Computed values

Compound & Symmetry & Functional & Bulk modulus [GPa] \\
\hline
Mg4Zn3HgSe2Te6 & Cm & MACE-MPA-0 (machine-learned potential) & 39 \\
TiTaSi2 & P-6m2 & PET-OMAD-S (machine-learned potential) & 162 \\